Calculated properties

Within LAK on r2SCAN geometries, an O atom (bonded to 1 In and 3 Zn; 3.50 Å from the defect) at an O vacancy (charge 0; the missing O was bonded to 1 In and 3 Zn; nearest metals In at 1.7 Å, Zn at 1.8 Å, Zn at 2.1 Å, Zn at 2.5 Å and In at 3.3 Å) in amorphous In-Zn oxide (In:Zn = 1:3) (remark: such values missed their lab check; a learned potential made the glass; it may ionize in a larger cell) is found to have a ¹⁷O quadrupolar coupling constant C_Q of -2.34 MHz.
The Cu$_{i}$-La$_{Hf}$ complex in monoclinic HfO$_2$ (net magnetization 1 μB (q = +1), 0 μB (q = 0)) was studied in HSE06 + one-dimensional multiphonon theory (remark: one vibration describes it poorly; the host also self-traps holes; depends on where the coupling is taken; such values missed their lab check badly, and real capture can be far faster), where its σ$_p$(T = 300 K) for direct multiphonon capture of a hole at a defect of charge 0 equals 5.2e-18 cm², its σ$_p$(T = 150 K) for direct multiphonon capture of a hole at a defect of charge 0 equals 2.4e-18 cm², its σ$_p$(T = 450 K) for direct multiphonon capture of a hole at a defect of charge 0 equals 1e-17 cm², its direct multiphonon rate coefficient for hole capture at T = 300 K into the defect with initial charge q = 0 equals 3.4e-11 cm³/s and its apparent activation energy E$_σ$ for hole capture at charge 0, from the cross-section near 300 K equals 0.04 eV.
The reaction Si-CH3 + H2S → Si-SH + CH4 of one molecule with one Si-CH3 bond in a-SiC:H (42 at.% H, Si$_{40}$C$_{44}$H$_{60}$) (bond length 1.89 Å, site chosen for a low product, attacked atom Si (4 C), leaving atom C (3 H, 1 Si, at 104°, 109° and 122° to the bond)) was studied in transition-state theory on r2SCAN+rVV10 (remark: not checked against measurements; the glass is a bond-switching model; the highest of 2 saddles; no tunnelling or back reaction), where its log10 prefactor (s⁻¹, incl. ZPE term, 25 °C) equals 13.5, its log10(k/s⁻¹) at 400 °C, with the molecule already next to the bond equals -2.3, its base-10 logarithm of the per-bond reaction rate in s⁻¹ under equilibrium with the gas phase (p = 1 bar, T = 400 °C) equals -9.7, its log10 prefactor (s⁻¹, incl. ZPE term, 400 °C) equals 12.8, its log10(k/s⁻¹) at 900 °C, with the molecule already next to the bond equals 3.9 and its base-10 logarithm of the per-bond reaction rate in s⁻¹ under equilibrium with the gas phase (p = 1 bar, T = 900 °C) equals -3.1.
Within RPBE//rev-vdW-DF2, the reaction IrO(Cp)* → Ir(Cp)* + O* on Ir(100) (remark: this method puts whole depositions too far uphill; an adsorbate's ring lies on the surface, and has nearly left its metal) is found to have a reaction energy relative to isolated adsorbed species, without coadsorbate interactions of -0.71 eV.
A Cl atom (bonded to Si of the surface; one of 2 alike) of reacted ZrCl4 (split into Cl2Zr (on N and Si) and 2 × Cl (on Si)) on clean (10$\bar{1}$0) surface of β-Si$_3$N$_4$ (at a coverage of 0.76/nm²) was studied in HSE06 ΔSCF on r2SCAN+rVV10 geometries (remark: its lab check passed, but had no case like this; other products may be lower), where its Cl 2p3/2 binding energy (referenced to the vacuum level of the adsorbate-free surface, calibrated to one measured line) equals 205.31 eV.
Within r2SCAN-D4/SMD//B3LYP-D4, the aqueous cleavage of the Ge-Ge bond of GeH2(GeH3)-GeH3 (a cluster model of germanium) by OH⁻ (1 further explicit water, etchant at 1 mol/L, direct path with no adduct) (remark: this method missed its lab check; with so few waters the barrier may be far off; ωB97M-V's barriers for Ge and SiGe are far above those from measured etch rates) is found to have a Gibbs free energy barrier at 25 °C (largest rise from the reactants or any preceding minimum) of 74.2 kJ mol⁻¹ and a per-bond log10 TST rate (rate in s⁻¹) for 1 M etchant at T = 25 °C of -0.2.
gallium on the silicon site near the interface of SiO$_2$ on polar-face GaN (N-face (000$\bar{1}$) GaN/a-SiO$_2$ interface 2, site 1.3 Å into the SiO$_2$, bonded to 1 N + 3 O) was studied in r²SCAN (remark: one site in one model; shallow levels aren't counted), where its preferred charge state in the p-type limit (Fermi level at the GaN VBM) equals 1 e and its stable defect charge state at E$_F$ = E$_C$ of GaN equals -1 e.
Within r2SCAN on HSE06 geometries, the C$_{i}$-Si$_{C}$ complex in 4H-SiC (4H polytype, charge +1, spin 1/2, on the quasi-cubic site of C, about Cs symmetry, nucleus: Si with 3 C at 1.85 to 1.87 Å and 1 Si at 2.18 Å, 2.93 Å from the atom with the most spin, mean of 2 alike) (remark: this charge is never the stable one) is found to have an atomic spin population (Voronoi partitioning) of 0.041 electrons.
Within r²SCAN, an H atom (of a hydroxyl; nearest O at 1.002 and 1.60 Å; its O has Zn at 1.98 Å (which has 3 O), Zn at 2.01 Å (4 O), Zn at 2.15 Å (5 O)) at interstitial H (charge -1; as a hydroxyl; nearest metals Zn at 2.3 Å, Zn at 2.7 Å, Zn at 2.7 Å, Ga at 2.8 Å and In at 2.8 Å) in amorphous In-Ga-Zn oxide (In:Ga:Zn = 1:1:4) (remark: such values missed their lab check, which had only other elements; a learned potential made the glass; metals trap two of the electrons, and in HSE06 such forms are almost never as stable as charge +1; includes a lasting rearrangement of the glass) is found to have a C_Q (e²qQ/h) of ²H of 0.187 MHz and a quadrupole asymmetry parameter η of 0.03.
Within rev-vdW-DF2, SiHF$_2$(a) → SiHF(a) + F(a) on the Rh(100) facet (remark: this method missed its lab check; only an estimate, as no saddle converged; a reactant or product has no intact minimum; further bonds break past the saddle) is found to have an activation energy (E$_a$) relative to the adsorbed reactant state of 0.08 eV.
Within r2SCAN+rVV10, Fe on Bi's site in BiSbTe3 (P2/m) (an ordered alloy) is found to have a nearest-neighbour Fe–Te distance, charge state 0 of 2.76 Å, a magnitude of the Fe displacement from its lattice site for defect charge 0 of 0.18 Å, a nearest-neighbour Fe–Te distance, charge state -1 of 2.75 Å and a magnitude of the Fe displacement from its lattice site for defect charge -1 of 0.15 Å.
an added cobalt atom in amorphous SiO$_2$ of low density (charge state +1, averaged over the lowest-energy site in each cell) was studied in r²SCAN (remark: the glass is a bond-switching model), where its q$_{Bader}$(Co) equals 0.81 e and its M$_{tot}$ equals 2 Bohr magnetons.
the reaction HCOOH* → COOH* + H* on Ru(10-15) precovered with 5.9 C2H5 per nm² (1.35 nm² cell) was studied in optB88-vdW//rev-vdW-DF2 (remark: the same calculation in rev-vdW-DF2 missed its lab check on clean surfaces' barriers; the layer rearranges into a lower form than its reference; the layer rearranges into a higher form than its reference, and a lower one may exist; the layer has a lower arrangement that the search missed; the search may have missed a lower arrangement of the layer), where its activation barrier for the back reaction starting from separately adsorbed products equals 1.46 eV.
Ga on Si's site next to a vacancy of Si in zinc-blende SiGe (F-43m) (an ordered alloy, charge 0, spin 1/2, about C1 symmetry) was studied in PBEsol on HSE06 geometries, where its net spin magnetization summed over all Ga sites equals 0.01 electrons, its net spin magnetization summed over all Ge sites equals 0.61 electrons and its net spin magnetization summed over all Si sites equals 0.38 electrons.
Within r2SCAN+rVV10, one V atom on free-standing monolayer 1T-PtSe2 with one Pt vacancy (where it lands from above) is found to have a q$_{Bader}$(V) of 1.10 e, a Hirshfeld atomic spin moment, V of 2.84 Bohr magnetons, a M$_{tot}$ of 3 Bohr magnetons, a minimum V–Se separation of 2.42 Å and a minimum V–Pt separation of 2.78 Å.
Within LAK with a full core hole on r2SCAN geometries, an O atom (neighbours Zn at 1.88 Å (which has 4 O), Zn at 1.98 Å (4 O), Zn at 2.01 Å (4 O), In at 2.27 Å (5 O)) in amorphous phase of In-Ga-Zn-O with 1:1:2 cation stoichiometry (sample 7, generated by quenching, no defect introduced, smeared by 1 eV, energy axis anchored to the peak position measured for ZnO) (remark: such values missed their lab check; a learned potential made the glass) is found to have a position of the 5th of 5 absorption peaks at the O K edge of 546.9 eV.